DFT results

Crystal  Symmetry  Case  experiment  Theory  Formation energy [eV per atom]
tetragonal Heusler FeRh₂Sb  -  -  -  DFT (r2SCAN)  -0.26
ZrFeF₇  C2/m, monoclinic  -  -  r²SCAN+U+rVV10  -3.40
In2WN4  Pnma  -  -  DFT (r2SCAN)  -0.12
GeTaSe₄  Cmc2₁, orthorhombic  -  -  r²SCAN+rVV10  -0.54
Fe5GeO8  F-43m  -  -  DFT (r2SCAN)  -1.60
HfCu₂O₄  I4₁/a, tetragonal  -  -  DFT (r2SCAN)  -2.02
ScSrO₂  Fd-3m, cubic  -  -  DFT (r2SCAN)  -2.98
ZrO2  P21/m  no spin  ZrO2 (phase not stated): formation enthalpy = -259 kcal/mol (298 K)  r²SCAN+rVV10  -3.78
beta-B2O3  Cmc21  -  B2O3 (α (hexagonal), P3121): formation enthalpy = -1272.8 kJ/mol (single crystal)  r²SCAN+rVV10  -2.58
ZnGeN₂H₆S₃  R3, rhombohedral  -  -  hybrid DFT (HSE06)  -0.48
Cu₂NiGeP₄  P2₁, monoclinic  -  -  r²SCAN+rVV10  -0.18
InMg₃N₃  P4₁, tetragonal  -  -  DFT (r2SCAN)  -0.67
BeMg₃O₄  Cmc2₁, orthorhombic  -  -  hybrid DFT (HSE06)  -2.76
iron monoxide  C2/c, monoclinic  -  FeO (wustite, NaCl type, Fm-3m): formation enthalpy = -266.5 kJ/mol (298 K)  r²SCAN+U  -1.35
Fe₁₂Bi₁₁LiK₄O₃₈  F-43m, cubic  -  -  r²SCAN+rVV10  -1.48
Pd₅V  P4/mmm, tetragonal  -  -  DFT (r2SCAN)  -0.21
TiGa3Si2  P4/mbm  -  -  DFT (r2SCAN)  0.04
Nb₃BeO₆  Cmc2₁, orthorhombic  -  -  DFT (r2SCAN)  -2.58
RhMn₃H  P6₃/mmc, hexagonal  -  -  DFT (r2SCAN)  -0.24
Nb₂RuO₅  Imm2, orthorhombic  -  -  DFT (r2SCAN)  -2.15
Co₂Cu₃Sr₂N₃  Amm2, orthorhombic  -  -  DFT (r2SCAN)  -0.30
V₆Ti₂LaSr₇O₂₄  R-3m, rhombohedral  -  -  DFT (r2SCAN)  -3.18
TiCu₃Ca₄O₉  Ima2, orthorhombic  -  -  r²SCAN+U  -2.42
InMg₃Sr  P4/nmm, tetragonal  -  -  DFT (r2SCAN)  -0.26
InCoV₄CaSi  Cmcm, orthorhombic  -  -  DFT (r2SCAN)  -0.39
NbSn₂SiS₆  P1, triclinic  -  -  r²SCAN+rVV10  -0.78
Sc₂Mg₂Te₅  Cm, monoclinic  -  -  r²SCAN+rVV10  -1.24
Al₄Si₄C₇  R-3m, rhombohedral  -  -  DFT (r2SCAN)  -0.19
Co₁₆FeMn₇Si₈  Fm-3m, cubic  -  -  DFT (r2SCAN)  -0.49
MoSnHfTe₆  P1, triclinic  -  -  r²SCAN+rVV10  -0.46
Al₂InGeO₆  R-3, rhombohedral  -  -  r²SCAN+U  -2.56
GaSbS3  Pnma  -  -  optB86b-vdW  -0.48